Simulation summary

At the ωB97M-V/SMD//B3LYP-D4 level, the third transition state in the aqueous cleavage of the Sn-O bond of Sn(OH)3-OGa(OH)2(H2O) (a cluster model of an oxide of In, Ga, Zn or Sn, such as IGZO or ITO) by HF with H3O⁺ (3 further explicit waters, etchant at 1 mol/L, its parts already together, a path on which the metal first binds the new group; at this point: Sn-O breaks) shows a Sn-O Wiberg bond order (bond to the leaving group) of 0.06.

At the r²SCAN+rVV10 level, the reaction S-S + HBr → S-Br + H-S of one molecule with one S-S bond in amorphous GeS2 (at one 2.05 Å bond picked for a low transition state, with the attacked S bonded to 1 S and 1 Ge, and the leaving S to 1 S and 1 Ge at an angle of 101° to the bond, with the molecule beside it, before it reacts) (remark: a learned potential made the glass) shows a net atomic charge on the attacked S (Bader) of -0.30 e, a partial charge (Bader) on the leaving S of -0.32 e, a net atomic charge of the molecule's Br from Bader analysis of -0.24 e and a q_Bader(transferred H) of 0.19 e.

According to r²SCAN+rVV10, the reaction Al-O + H2 → Al-H + H-O of one molecule with one Al-O bond in Al2SiO5 (amorphous) (representative scissile bond of 1.76 Å, attacked Al center 4-fold coordinated by O, departing O 3-fold by Al, angled 114° and 128° from that bond) (remark: a learned potential made the glass) has a zero-point energy correction to the pre-reaction complex energy (relative to the free gas and the empty glass) of 0.11 eV.

According to DFT-r2SCAN, a Sn–P defect pair (Sn(Si)–P(Si)) in alpha-quartz SiO2 (P3_221) (total magnetic moment 1 μB for q = 0 and 0 μB for q = -1, metastable configuration at q = 0) (remark: one vibration describes it poorly; such values missed their lab check) has a S (q = 0, from the q = -1 geometry) of 51, a ħΩ (charge 0, 0/-1 configuration coordinate) of 25 meV, a S (q = -1, from the q = 0 geometry) of 60, a ħΩ (charge -1, 0/-1 configuration coordinate) of 24 meV, a PL FWHM (0 K, electron capture, initial charge 0) of 0.53 eV and a FWHM at 0 K of the luminescence from hole capture by a centre of charge -1 of 0.52 eV.

At the DFT-PBEsol level, polar orthorhombic (Pca21) HfO2 with Y on 6.25% of the cation sites and compensating vacancies on 1.56% of the O sites ((111) film at +1% biaxial strain, one quasi-random Hf30Y2O63 cell, uniform polarization reversal through the tetragonal structure) (remark: not checked against measurements; the tetragonal structure is distorted) shows an activation barrier for ferroelectric switching of 55.6 meV per formula unit, an E_reversed − E_initial (dopants fixed in place) of 14.1 meV per formula unit and a spontaneous polarisation along c, taken as half the switched charge of 47.4 μC/cm2.

At the ωB97M-V/C-PCM//B3LYP-D4 level, the Si-Si bond of SiH-Si at a corner of an H-terminated ten-atom silicon cluster (a (111) surface model), oxidized by H2O2 in the presence of HF in water (one-step oxidation mechanism, with 3 additional explicit waters, etchant as a preformed complex at 1 M) (remark: this method missed its lab check) shows a Gibbs free energy of the reactant complex relative to the separated reactants at 25 °C of 30.0 kJ/mol, a ΔG‡ relative to separated reactants for 2 Si-O bonds forming, Si-Si bond breaking, O-O bond breaking and 4 H transfers, 25 °C of 146.5 kJ/mol and a Gibbs free energy of the product complex relative to the separated reactants at 25 °C of -444.9 kJ/mol.

According to DFT-r2SCAN, a Ge–B defect pair (Ge(Al)–B(Al)) in AlN (charge +1, atom: B with 4 N at 1.64 to 1.78 Å, part of the defect) has a net Bader charge on B in the ground state of 2.16 e.

At the ωB97M-V//r²SCAN+rVV10 level, the reaction PH2C(CH3)3(g) → PHC(CH3)3* + H* (dissociative adsorption) at the two atoms of one dimer (bare As and bare As) on clean GaAs(001)-β2(2×4) (the dimer is a top one, 2.55 nm² cell) (remark: r2SCAN+rVV10 missed its lab check on barriers) shows an E_TS relative to separated reactants of 0.66 eV and a reverse barrier relative to an intermediate state of 1.26 eV.

At the r²SCAN+rVV10 on r²SCAN geometries level, cleavage along a (100) plane doped with Hf at Mo sites in Mo (Im-3m) (2.52 Hf atoms/nm² (1 per 4 primitive surface cells), charge-neutral supercell, cleaved between atomic layers 1.58 Å apart) (remark: the same calculation in r2SCAN missed its lab check; r2SCAN probably overstates the clean faces' magnetism) shows a segregation energy per Hf atom from the bulk to the relaxed fracture surface (negative for an embrittler) of -0.67 eV and a change in relaxed work of separation ΔW_sep/W_sep,0 relative to the pure crystal of -3.6 %.

According to DFT-r2SCAN, an O atom (bonded to 1 In and 3 Zn; 3.88 Å from the defect) at interstitial H (charge +1; as a hydroxyl; nearest metals Zn at 2.3 Å, In at 2.5 Å, In at 2.5 Å, In at 2.7 Å and In at 2.8 Å) in amorphous In-Zn-O with In:Zn = 1:3 (remark: not checked against measurements; a learned potential made the glass; without the cell's charged background, about 0.2 eV higher per unit of positive charge; with the core hole its sign may differ) has an initial-state oxygen 1s core-electron binding energy minus its mean value in the film without defects of 0.05 eV and a defect-induced initial-state shift in the O 1s binding energy of the same atom of 0.24 eV.

According to LAK on r²SCAN geometries, an O atom (bonded to 1 Ga and 2 Zn; 3.14 Å from the defect) at an O vacancy with one H 2.1 Å away (charge -1; as H on metal; the missing O was bonded to 1 Ga and 3 Zn; the metals nearest to the vacant site are Ga at 1.5 Å, Zn at 1.7 Å, Zn at 1.8 Å, Zn at 2.0 Å and Zn at 3.3 Å) in amorphous In-Ga-Zn oxide (In:Ga:Zn = 1:1:2) (remark: such values missed their lab check; a learned potential made the glass; it may ionize in a larger cell; metals trap two of the electrons, and in HSE06 such forms are almost never as stable as charge +1) has a ¹⁷O NMR quadrupolar coupling parameter C_Q of 4.50 MHz.

According to HSE06 ΔSCF on r²SCAN+rVV10 geometries, a surface O atom (bonded to 2 Al; accepting an H bond from N; 2.3 Å below the adsorbate-free surface's top heavy atom) beside reacted Zr(NEtMe)4 (turned into C12H33N4Zr (with H from the slab, on O)) on amorphous Al2O3 with 7.2 OH groups/nm² (adsorbate coverage of 0.45 per nm²) (remark: its lab check passed, but had no case like this; one small patch, and a learned potential made the glass; the surface is metastable, as it has a lower form; other products may be lower) has an E_B(O 1s) (adsorbate-free surface E_vac = 0, calibrated to one experimental line) of 535.23 eV and an O 1s core-level shift with respect to the substrate line of -0.76 eV.